Calculated properties

Ga4ZnON4 [R3m] | HSE06 | n-type Fermi surface complexity factor Nv*K* from HSE06 1 | HSE06 electron effective mass along the lightest direction 0.20 m_0 | me* (HSE06, heaviest direction) 0.23 m_0 | minimum vertical separation between the two lowest conduction bands near the CBM (HSE06) 1.73 eV | assured electron Fermi-surface complexity factor Nv*K* at the HSE06 level 1 | assured DOS mass md* for electrons from HSE06 0.21 m_0
Mg4Se3S [R3m] | HSE06 | n-type Fermi surface complexity factor Nv*K* from HSE06 6.1 | HSE06 electron effective mass along the lightest direction 0.35 m_0 | me* (HSE06, heaviest direction) 1.60 m_0 | minimum vertical separation between the two lowest conduction bands near the CBM (HSE06) 0.69 eV | assured electron Fermi-surface complexity factor Nv*K* at the HSE06 level 6.1 | assured DOS mass md* for electrons from HSE06 1.55 m_0
GaBeNS [R3m] | HSE06 | n-type Fermi surface complexity factor Nv*K* from HSE06 1.1 | HSE06 electron effective mass along the lightest direction 0.27 m_0 | me* (HSE06, heaviest direction) 1.84 m_0 | minimum vertical separation between the two lowest conduction bands near the CBM (HSE06) 1.29 eV | assured electron Fermi-surface complexity factor Nv*K* at the HSE06 level 1.1 | assured DOS mass md* for electrons from HSE06 0.40 m_0
PtSiS [P213] | HSE06 | n-type Fermi surface complexity factor Nv*K* from HSE06 9.2 | HSE06 electron effective mass along the lightest direction 1.40 m_0 | me* (HSE06, heaviest direction) 1.40 m_0 | minimum vertical separation between the two lowest conduction bands near the CBM (HSE06) 0.12 eV | assured electron Fermi-surface complexity factor Nv*K* at the HSE06 level 9.2 | assured DOS mass md* for electrons from HSE06 6.17 m_0
half-Heusler IrNbGe | HSE06 | n-type Fermi surface complexity factor Nv*K* from HSE06 3.3 | HSE06 electron effective mass along the lightest direction 0.27 m_0 | me* (HSE06, heaviest direction) 0.27 m_0 | minimum vertical separation between the two lowest conduction bands near the CBM (HSE06) 1.12 eV | assured electron Fermi-surface complexity factor Nv*K* at the HSE06 level 3.3 | assured DOS mass md* for electrons from HSE06 0.60 m_0
2H-WS2 [P63/mmc] | HSE06 | n-type Fermi surface complexity factor Nv*K* from HSE06 5.7 | HSE06 electron effective mass along the lightest direction 0.53 m_0 | me* (HSE06, heaviest direction) 0.54 m_0 | minimum vertical separation between the two lowest conduction bands near the CBM (HSE06) 0.72 eV | assured electron Fermi-surface complexity factor Nv*K* at the HSE06 level 5.7 | assured DOS mass md* for electrons from HSE06 1.73 m_0
HgS [Pnma] | HSE06 | n-type Fermi surface complexity factor Nv*K* from HSE06 5.6 | HSE06 electron effective mass along the lightest direction 0.26 m_0 | me* (HSE06, heaviest direction) 1.11 m_0 | minimum vertical separation between the two lowest conduction bands near the CBM (HSE06) 0.00 eV | assured electron Fermi-surface complexity factor Nv*K* at the HSE06 level 5.6 | assured DOS mass md* for electrons from HSE06 1.19 m_0
Sr5Sb2O2 [Ima2] | HSE06 | n-type Fermi surface complexity factor Nv*K* from HSE06 2.3 | HSE06 electron effective mass along the lightest direction 0.26 m_0 | me* (HSE06, heaviest direction) 1.75 m_0 | minimum vertical separation between the two lowest conduction bands near the CBM (HSE06) 0.02 eV | assured electron Fermi-surface complexity factor Nv*K* at the HSE06 level 2.3 | assured DOS mass md* for electrons from HSE06 0.67 m_0